DFT results

1. Ga₄TeSe₃ in P3m1, As_Se center (site 2 of 3), 16.7% As: PBE+D3(BJ) lattice constant a 3.870 Å, lattice constant c 15.85 Å, mean distance from the doped site to its 3 nearest neighbours 2.422 Å, change in volume per atom -0.650 %
2. PdS2 in Pbca, (010) surface, 8.4 Å film: DFT-LDA surface energy 0.80 J/m²
3. Ge₃Si₃N₈ in P6̄, S_N center (next to 3 Ge), 1 in 16: GGA-PBEsol (remark: doubtful) substitution energy 3.55 eV
4. Na₂Sr₂CS in P6̄: revPBE+D3(BJ) (remark: doubtful) theoretical widest gap near the Fermi level 0.316 eV
5. Mg₂LaNi(001) surface in Cmcm, 16.5 Å film: MACE-MPA-0 (machine-learned potential) surface energy 0.99 J/m²
6. B2 CoFe(110) surface, 6.0 Å film: r²SCAN net moment 2.34 μB per atom
7. CdHgZnTe₃(112̄0) surface in P3m1, 4.5 Å film: GGA-PBEsol ionization potential 5.25 eV
8. tetragonal SrHfO₃ in I4/mcm: MACE-MPA-0 (machine-learned potential) volume 13.9 Å³ per atom
9. NbN, (112̄0)-oriented slab, about 8 Å thick, with Zr for the outermost Nb: GGA-PBE density of states within about 0.2 eV of the Fermi level 0.665 states/eV per atom
10. PtGa, (110)-oriented slab, about 10 Å thick, with Mg for the outermost Ga: GGA-PBE work function 3.77 eV
11. GeBiSbTe4 in R3m, sheet, 2 layers: DFT-LDA (remark: doubtful: it includes the strain energy of another functional's geometry) cleavage energy 0.28 J/m²
12. CdHgSeTe in Pmm2, neutral Te-on-Hg antisite, 32-atom cell: DFT-LDA (remark: doubtful: the moment doesn't fit the electron count, so bands are partly filled on this k-mesh) theoretical gap between filled and empty levels 0.000 eV
13. IrCo₃(110) surface in Cmc2₁, 4.4 Å film: GGA-PBE net moment 1.70 μB per atom
14. NbMoCN in P6₃mc: PET-MAD-S 1.6 (machine-learned potential) bulk modulus 272 GPa
15. BaSi₂(110) surface in I4₁/amd, 8.3 Å film: r²SCAN+rVV10 work function 3.22 eV
16. SiPb(112̄0) surface in P6₃mc, 8.8 Å film: PBE+D3(BJ) electron affinity 4.15 eV